DFT results

Calculations on NbV (space group Cmmm) (+1.2% biaxial strain in the (010) plane) with MACE-MPA-0 (machine-learned potential) (remark: without LO-TO splitting) yield a highest zone-center phonon frequency of 183 cm⁻¹.
With r2SCAN, we obtain for NbV$_4$Si$_3$ (space group I4/mcm) ((001) plane strained biaxially by +3.6%, remaining dimensions unchanged) a density of states within about 0.4 eV of the Fermi level of 0.746 states/eV per atom and a mean in-plane stress, positive in tension of 15.58 GPa.
With MACE-MPA-0 (machine-learned potential), we obtain for CdS (space group P$\bar{6}$m2) (remark: doubtful: it includes the strain energy of another functional's geometry) a formation energy of -0.36 eV per atom. In experiments on CdS (P63mc), the formation enthalpy is -161.9 kJ/mol (single crystal, 298 K).
With PBE+U, we obtain for CdCr$_3$Mn$_4$O$_{12}$ (space group R$\bar{3}$) a formation energy of -1.91 eV per atom.
Calculations on tetragonal SrHfO$_3$ (space group I4/mcm) ((001) plane strained biaxially by +4.5%, remaining dimensions unchanged) with PBE yield a mean in-plane stress, positive in tension of 12.60 GPa.
With PBE0@PBE, we obtain for HfWO$_5$ (space group Pmn2$_1$) (+0.5% (010) biaxial strain) a calculated smallest direct gap of 3.049 eV.
Calculations on WMoTe$_4$ (space group C2/m) (+1.5% strain along the [010] axis, no transverse cell relaxation) with rev-vdW-DF2 yield a mean distance to the nearest neighbour of 2.733 Å, a shortest distance from W to its first shell of neighbours of 2.732 Å and a longest distance from W to its first shell of neighbours of 2.745 Å.
Calculations on Li$_3$As (space group P6$_3$/mmc) with LDA yield an elastic constant C33 of 101.8 GPa, an elastic constant C44 of 23.54 GPa, a Poisson's ratio (Hill average) of 0.169, a longitudinal speed of sound in a polycrystal of 5.679 km/s, a transverse speed of sound in a polycrystal of 3.585 km/s and an elastic Debye temperature of 474.4 K.